formula & symmetry & system & method & remark & result \\
\hline
CsCdBiCl6 & P312 & at the lattice parameters of TlCdBiCl6 & DFT (PBEsol) & - & average ε∞ 3.317; long-wavelength index of refraction (isotropic average) 1.821; birefringence Δn (ne − no) -0.114; wavenumber of the lowest-lying optical phonon at the Brillouin zone centre (negative if imaginary) -26.79 cm^-1 \\
LaSc2NS2 & P-3m1 & - & mBEEF & - & electronic DOS in a window of about ±0.2 eV centered on the Fermi energy 0.341 states/eV per atom \\
Ga2TeSe & R-3m & - & DFT (PBEsol) & - & intrinsic resistivity at 300 K 19.2 μΩ cm \\
Sc2InN3 & Immm & uniaxial [100] strain of +2% & PET-OMAD-S (machine-learned potential) & - & V/N 11.7 Å³/atom \\
BaAg2SiTe3Se & Cm & - & HSE06 hybrid DFT & - & formation energy -0.72 eV atom⁻¹ \\
Zn3Al5 & R-3m & - & r2SCAN meta-GGA & - & V/N 15.5 Å³/atom \\
CsLuO2 & P63/mmc & - & DFT (PBEsol) & - & Debye temperature from elastic wave velocities 313.2 K \\
Sn2GeSi & R3m & - & GFN1-xTB (tight binding) & - & wavenumber of the lowest-lying optical phonon at the Brillouin zone centre (negative if imaginary) 27.25 cm^-1 \\
Cs2AuAs & Cmcm & +1.5% (001) biaxial strain, out-of-plane dimension fixed & DFT (PBEsol) & without LO-TO splitting & ω_max(Γ) 202 cm^-1 \\
WIr5 & Cmmm & - & r2SCAN meta-GGA & - & unit-cell edge length a 3.867 Å; b 11.53 Å; c-axis length 3.884 Å; density 21.96 g/cc; average nearest-neighbor distance 2.688 Å \\
WCoCu & Imm2 & - & HSE06 hybrid DFT & - & electronic DOS in a window of about ±0.2 eV centered on the Fermi energy 0.413 states/eV per atom; average Fermi velocity 5.585 10⁵ m/s \\
HfNb2Pt & P42/mmc & at the lattice parameters of TiNb2Pt & DFT (PBEsol) & - & electronic DOS in a window of about ±0.2 eV centered on the Fermi energy 0.664 states/eV per atom \\